Calculated properties

Q: What does rev-vdW-DF2 give for TaI5 adsorbed on the Si-terminated TaSi2(10-12) surface pre-covered by 7.9 Cl nm⁻² (A = 1.53 nm²) (remark: the surface itself rearranges; the layer rearranges into a lower form than its reference; an adsorbed state may be short-lived; may include a further rebuilding of the surface)?
A: The longest tantalum-iodine bond length in the adsorbate is 2.72 Å.